DFT results

## TaNb5N6 (P-62m), -0.8% biaxial strain in the (0001) plane
CHGNet 0.3.0 (machine-learned potential) results
cell volume per atom: 10.8 Å3/atom

## Hf2Ni2Al (P4/mbm), +0.8% biaxial strain in the (001) plane
DFT-PBE results
a-axis lattice constant: 7.039 Å
c-axis length: 3.268 Å
D_calc: 10.28 g cm⁻³
mean nearest-neighbour distance: 2.606 Å
shortest center-to-vertex distance in the Hf coordination polyhedron: 2.595 Å
longest Hf bond length in the first coordination shell: 2.673 Å